Simulation summary

The band of the antisymmetric Si-H stretch of SiH2 bonded to two Ge (one mode per cell) at the reacting site after the step SiH2(g) → SiH2* (at the two atoms of one dimer (bare Ge and bare Ge)) on clean 2×1-reconstructed Si(001) surface (2.4 nm² per periodic cell) was studied in GGA-PBEsol (remark: not checked against measurements; the product may have lower forms), where its absolute IR intensity A per cell (E-field perpendicular to the surface) equals 0.0 km/mol.
Within GGA-PBEsol, the band of the Hf-O stretch of O bonded to Hf and Si (mixed with the O-Si stretch of SiH3 bonded to O; one mode per cell) at the reacting site after the step Hf-O-H* + SiH3(NiPr2) → Hf-O-SiH3* + HNiPr2 (earlier: HfCl4 binds at O-H and loses Cl as HCl, then H2O replaces the grafted group's Cl with OH, releasing HCl (three times)) on α-cristobalite SiO2(101) with a single-silanol density of 4.9 nm⁻² (1.6 nm² per periodic cell) (remark: not checked against measurements; the product may have lower forms; less sure, as it couples to atoms that were held; rough, from few k-points) is found to have an IR intensity per cell summed over both in-plane directions of 13 km/mol.